Computed values

formula & space group & system & functional & remark & result \\
\hline
hydroxylated monoclinic HfO2(-111), with 2.3 terminal OH and 2.3 bridging OH per nm² & - & C atom (bonded to H, 2 C and Ru; one of 5 alike) of intact adsorbed (2,4-dimethylpentadienyl)(ethylcyclopentadienyl)ruthenium, coverage 0.76 per nm² & HSE06 ΔSCF on r2SCAN+rVV10 geometries & not checked against measurements & core-level C 1s binding-energy shift (relative to C bonded to H, 2 C and Ru in gaseous Ru(EtCp)(dmpd), a mean over 5 such atoms) 0.01 eV \\
SiO2(101) (α-cristobalite, single SiOH: 4.9 nm⁻²) & - & C atom (in C10H10LaO3; bonded to H, O and 2 C; one of 2 alike) of the adsorbed product of the step O-La(C5H5)2* + O3 → O-La(C5H5)(C5H5O3)* (earlier: LaCp3 binds at O-H and loses Cp as CpH), coverage 0.61 per nm² & HSE06 ΔSCF on r2SCAN+rVV10 geometries & not checked against measurements; the product may have lower forms; less sure, as electrons probably drifted into a level that the hole pulls down & core-level C 1s binding-energy shift (relative to C bonded to H, 2 C and La in gaseous LaCp3) 1.78 eV \\
surface-hydroxylated m-ZrO2(-111) (4.5 OH_br/nm²) & - & C atom (bonded to 3 H and C; C-C 1.53 Å; one of 2 alike) of intact adsorbed GaEt3, coverage 0.75 per nm² & HSE06 ΔSCF on r2SCAN+rVV10 geometries & not checked against measurements; a bond of the surface opens & C 1s CLS (zero at C attached to 3 H and C in gas-phase Et3Ga) -1.29 eV \\
bare (111)-oriented copper surface & - & C atom (in C4H10AlO; bonded to H, O and 2 C) of the adsorbed product of the step AlMe2(OiPr) → AlMe(OiPr)* + Me*, coverage 1.14 per nm² & r2SCAN ΔSCF on r2SCAN+rVV10 geometries & not checked against measurements; the product may have lower forms & core-level C 1s binding-energy shift (relative to C bonded to H, O and 2 C in gaseous AlMe2(OiPr), after adding the adsorbate-free surface's work function) -0.66 eV; initial-state part of the C 1s shift (relative to C bonded to H, O and 2 C in gaseous AlMe2(OiPr), after adding the adsorbate-free surface's work function) 1.21 eV; final-state (screening) part of the C 1s shift (relative to C bonded to H, O and 2 C in gaseous AlMe2(OiPr), after adding the adsorbate-free surface's work function) -1.87 eV \\
amorphous Al2O3 with a surface OH density of 7.2 nm⁻² & - & C atom (in a molecule with no bond to the surface; bonded to 2 H, N and C; one of 2 alike) of intact adsorbed SiMe3(NEt2), coverage 0.90 per nm² & PBEsol ΔSCF on r2SCAN+rVV10 geometries & not checked against measurements; one small patch, and a learned potential made the glass; the surface is metastable, as it has a lower form & core-level C 1s binding-energy shift (relative to C bonded to 2 H, N and C in gaseous SiMe3(NEt2)) -0.46 eV \\
pristine anatase TiO2(101) & - & C atom (bonded to H, N and 2 C; one of 2 alike) of intact adsorbed SiH3(NiPr2), coverage 0.86 per nm² & r2SCAN ΔSCF on r2SCAN+rVV10 geometries & not checked against measurements & core-level C 1s binding-energy shift (relative to C bonded to H, N and 2 C in gaseous SiH3(NiPr2)) -0.27 eV; initial-state part of the C 1s shift (relative to C bonded to H, N and 2 C in gaseous SiH3(NiPr2)) 0.61 eV; final-state (screening) part of the C 1s shift (relative to C bonded to H, N and 2 C in gaseous SiH3(NiPr2)) -0.88 eV \\
bare (0001)-oriented cobalt surface & - & C atom (bonded to 2 H, C and Al; C-C 1.53 Å, C-Al 2.03 Å) of intact adsorbed AlEt3, coverage 1.19 per nm² & r2SCAN ΔSCF on r2SCAN+rVV10 geometries & not checked against measurements; partly dissociated, with a bond stretched by over 18%; at best metastable, as a reacted form is lower & core-level C 1s binding-energy shift (relative to C bonded to 2 H, C and Al in gaseous AlEt3, after adding the adsorbate-free surface's work function) -1.17 eV; initial-state part of the C 1s shift (relative to C bonded to 2 H, C and Al in gaseous AlEt3, after adding the adsorbate-free surface's work function) 1.50 eV; final-state (screening) part of the C 1s shift (relative to C bonded to 2 H, C and Al in gaseous AlEt3, after adding the adsorbate-free surface's work function) -2.67 eV \\
BN (boron nitride) & F-43m & magnesium–carbon defect pair (Mg_B–C_B), charge -2, atom: C with 3 N at 1.41 to 1.53 Å and 1 B at 1.59 Å, part of the defect & r2SCAN ΔSCF & such values missed their lab check & ΔE_B(C 1s) relative to C_N (q = -1) 4.54 eV; initial-state component of the C 1s XPS chemical shift, referenced to carbon substituting for nitrogen in the -1 charge state 4.83 eV; core-hole screening contribution to the C 1s binding-energy shift with respect to substitutional C_N with charge -1 -0.29 eV \\
4H-carborundum & - & fluorine–carbon defect pair (F_i–C_i), 4H polytype, charge -3, atom: C with 1 C at 1.49 Å and 4 Si at 1.71 to 2.18 Å, part of the defect & r2SCAN ΔSCF & such values missed their lab check & C 1s XPS chemical shift vs. the mean of all carbon sites in the defect-free crystal -3.07 eV; initial-state component of the C 1s XPS chemical shift, referenced to the mean of all carbon sites in the defect-free crystal -2.82 eV; core-hole screening component of the C 1s XPS chemical shift with respect to the mean over carbon sites in the defect-free crystal -0.25 eV \\
bare β-Si3N4 (10-10) surface & - & C atom (in C5H7O2; bonded to O and 2 C; one of 2 alike) of reacted acetylacetone (enol) (split into C5H7O2 (on Si) and H (on N)), coverage 0.76 per nm² & HSE06 ΔSCF on r2SCAN+rVV10 geometries & not checked against measurements; other products may be lower; less sure, as electrons probably drifted into a level that the hole pulls down & ΔE_B(C 1s) relative to C bonded to O and 2 C in the free Hacac molecule, C–O 1.25 Å, C–C 1.43–1.50 Å -0.02 eV \\
hydroxylated wz-ZnO(0001) (5.6 μ-OH nm⁻²) & - & C atom (in CH4GaO; bonded to 3 H and Ga) of the adsorbed product of the step O-GaMe2* + H2O → O-GaMe(OH)* + CH4 (earlier: GaMe3 binds at O-H and loses Me as CH4), coverage 0.92 per nm² & HSE06 ΔSCF on r2SCAN+rVV10 geometries & not checked against measurements; the slab has an unscreened polarization field; the product may have lower forms & C 1s XPS chemical shift vs. gas-phase Ga(CH3)3 (C bonded to 3 H and Ga) -2.03 eV \\
Si-terminated bare CoSi2(111) surface (outermost trilayer Si-Co-Si) & - & C atom (bonded to H and 2 C; one of 4 alike) of intact adsorbed HfCp(NMe2)3, coverage 0.91 per nm² & RPBE ΔSCF on r2SCAN+rVV10 geometries & not checked against measurements; partly dissociated, with a bond stretched by over 18%; the hole is probably overscreened in this small cell; a charge-transfer final state, so the main line may lie higher & core-level C 1s binding-energy shift (relative to C bonded to H, 2 C and Hf in gaseous HfCp(NMe2)3, after adding the adsorbate-free surface's work function) -0.77 eV \\
bare cubic TaN(100), distorted & - & C atom (bonded to F and 2 C) of intact adsorbed hexafluorobutadiene, coverage 0.65 per nm² & RPBE ΔSCF on r2SCAN+rVV10 geometries & not checked against measurements; the thin slab distorts; the surface is metastable, as it has a lower form; the slab is probably too thin, so it may be 0.4 eV off; at best metastable, as a reacted form is lower & core-level C 1s binding-energy shift (relative to C bonded to 2 C and F in gaseous C4F6, after adding the adsorbate-free surface's work function) -3.95 eV \\
SiO2/4H-SiC(1-100) interface & - & C atom (bonded to 4 Si at 1.88 to 1.92 Å; 4.8 Å from the defect's centre; 1.0 Å into the 4H-SiC from the interface) at interstitial H (charge +1; 1.3 Å into the amorphous SiO2 from the interface) in a stack & r2SCAN ΔSCF on HSE06 geometries & atoms' shifts narrowly missed their lab check; one small model of the interface & C 1s binding energy shift with respect to the same atom without the defect 0.39 eV \\
bare Ir(111) & - & C atom (in C8H13Pt; bonded to H, 2 C and Pt; one of 2 alike) of the adsorbed product of the step Pt(MeCp)Me3 → Pt(MeCp)Me2* + Me*, coverage 0.98 per nm² & r2SCAN ΔSCF on r2SCAN+rVV10 geometries & not checked against measurements; the product may have lower forms & core-level C 1s binding-energy shift (relative to C bonded to H, 2 C and Pt in gaseous Pt(MeCp)Me3, C-C 1.43 Å, C-Pt 2.33 Å, after adding the adsorbate-free surface's work function) -0.35 eV; initial-state part of the C 1s shift (relative to C bonded to H, 2 C and Pt in gaseous Pt(MeCp)Me3, C-C 1.43 Å, C-Pt 2.33 Å, after adding the adsorbate-free surface's work function) 1.77 eV; final-state (screening) part of the C 1s shift (relative to C bonded to H, 2 C and Pt in gaseous Pt(MeCp)Me3, C-C 1.43 Å, C-Pt 2.33 Å, after adding the adsorbate-free surface's work function) -2.12 eV \\
bare (110)-oriented molybdenum surface & - & C atom (in C14H20HfO; bonded to 2 C and Hf, and to Mo of the surface) of reacted Hf(MeCp)2Me(OMe) (rearranged), coverage 0.65 per nm² & RPBE ΔSCF on r2SCAN+rVV10 geometries & not checked against measurements; other products may be lower & core-level C 1s binding-energy shift (relative to C bonded to H, 2 C and Hf in gaseous Hf(MeCp)2Me(OMe), a mean over 4 such atoms, after adding the adsorbate-free surface's work function) -1.99 eV \\